According to PBEsol+DMFT, Ru2Al3 (space group I4/mmm, No. 139) (-1.5% uniaxial strain along [100]) has a maximum long-time d-shell magnetic moment in the paramagnetic phase of 0.050 μB, a largest unscreened (instantaneous) d-shell local moment of 1.360 μB and a m*/m_band of 1.080.

According to PBEsol+DMFT, La2CrCo3P4 (space group P-4m2, No. 115) has a maximum long-time d-shell magnetic moment in the paramagnetic phase of 2.708 μB and a largest unscreened (instantaneous) d-shell local moment of 3.181 μB.

At the PBEsol+DMFT level, KCdCrBr6 (space group P312, No. 149) shows a maximum long-time d-shell magnetic moment in the paramagnetic phase of 3.163 μB and a largest unscreened (instantaneous) d-shell local moment of 3.332 μB.

According to PBEsol+DMFT, Pt5NiGe3 (space group Amm2, No. 38) (at 6 GPa) has a maximum long-time d-shell magnetic moment in the paramagnetic phase of 0.039 μB, a largest unscreened (instantaneous) d-shell local moment of 0.956 μB and a m*/m_band of 1.073.

According to PBEsol+DMFT, Ti4Si3O (space group Cmmm, No. 65) has a maximum long-time d-shell magnetic moment in the paramagnetic phase of 0.186 μB, a largest unscreened (instantaneous) d-shell local moment of 1.595 μB and a m*/m_band of 1.219.

At the PBEsol+DMFT level, D022 niobium trialuminide (space group I4/mmm, No. 139) shows a maximum long-time d-shell magnetic moment in the paramagnetic phase of 0.026 μB, a largest unscreened (instantaneous) d-shell local moment of 1.700 μB and a m*/m_band of 1.087.

According to PBEsol+DMFT, Hf2NbSe2Te4 (space group P3m1, No. 156) has a maximum long-time d-shell magnetic moment in the paramagnetic phase of 0.281 μB, a largest unscreened (instantaneous) d-shell local moment of 1.786 μB and a m*/m_band of 1.131.

According to PBEsol+DMFT, CuMnZrS4 (space group Imma, No. 74) has a maximum long-time d-shell magnetic moment in the paramagnetic phase of 4.144 μB and a largest unscreened (instantaneous) d-shell local moment of 4.257 μB.

According to PBEsol+DMFT, In2CuGeO5 (space group P3m1) has a maximum long-time d-shell magnetic moment in the paramagnetic phase of 0.001 μB, a largest unscreened (instantaneous) d-shell local moment of 0.189 μB and a m*/m_band of 1.000.

According to PBEsol+DMFT, Ti2MnFe (space group P4/mmm) (P4/mmm order with 67% unlike pairs) has a maximum long-time d-shell magnetic moment in the paramagnetic phase of 0.388 μB, a largest unscreened (instantaneous) d-shell local moment of 1.904 μB and a m*/m_band of 1.377.

At the PBEsol+DMFT level, LiVO3 (space group R-3) shows a maximum long-time d-shell magnetic moment in the paramagnetic phase of 0.020 μB and a largest unscreened (instantaneous) d-shell local moment of 1.458 μB.

According to PBEsol+DMFT, epsilon-iron (+2% uniaxial strain along [1-100]) has a maximum long-time d-shell magnetic moment in the paramagnetic phase of 0.345 μB, a largest unscreened (instantaneous) d-shell local moment of 1.866 μB and a m*/m_band of 1.567.